Computed values

We ran r2SCAN meta-GGA on Cu substituting for Mg in MgTaPd6 (space group P4/mmm) (1 in 4) and found that its substitution energy E_sub is 1.80 eV.
When the neutral La(Pt) defect (4-fold site) in tetragonal Ge4 In1 La2 Pt3 (space group P-4m2, No. 115) (calculated in a cell of 30 atoms) is calculated with SG4, the density of states within about 0.4 eV of the Fermi energy is 0.409 states/eV per atom.
We ran DFT (PBEsol) on the (11-20) surface of rhombohedral lanthanum ferrite (LaFeO3) (space group R-3c, No. 167) (5.4 Å thick) and found that its work function φ is 4.23 eV.
We ran HSE06 hybrid DFT on the neutral V(O) defect (next to 2 Mg and 4 Zn) in orthorhombic Cd3 Mg3 O8 Zn2 (space group Amm2, No. 38) (calculated in a cell of 32 atoms) and found that its calculated largest spacing between adjacent energy levels near the Fermi level is 0.574 eV and its calculated E_gap (HOMO-LUMO) is 0.574 eV.
When the As(Ge) defect in trigonal ordered Hf0.5Ti4.5Ge3 (space group P312, No. 149) (1 out of 12) is calculated with AM05, the density of states within about 0.4 eV of the Fermi energy is 0.793 states/eV per atom.
When orthorhombic Al5 Co2 Ni2 Ru1 (space group Amm2, No. 38) is calculated with HSE06 hybrid DFT, the density of states within about 0.4 eV of the Fermi energy is 0.222 states/eV per atom, the spin polarization near EF is 1.41 % and the largest atomic spin magnetic moment is 1.221 Bohr magnetons.
When the tetragonal Sc4 Y1(110) surface (space group I4/m, No. 87) (10.4 Å thick) is calculated with TM, the calculated band gap is 0.00 eV.
When orthorhombic C2 W1 Y1 (space group Pnma, No. 62) is calculated with r2SCAN+D3(BJ)-ATM, the density of states within about 0.4 eV of the Fermi energy is 0.305 states/eV per atom.